GGA-PBE gives a neutral Ta vacancy (site 1 of 2) in ZrTa4C5 (C2/m) (30-atom cell) a DOS within ~0.4 eV of E_F of 0.251 states/eV per atom.
DFT-LDA gives the (0 0 1) face of monteponite (cadmium monoxide) (11.8 Å film) (remark: doubtful) a DOS within ~0.2 eV of E_F of 0.059 states/eV per atom.